Calculated properties

compound & functional & total magnetic moment per atom [μB per atom] & experiment \\
\hline
CsCl-type FeCo & DFT (PBE) & 2.25 & saturation moment per atom 2.35 μB (CsCl type (B2), atomically ordered) \\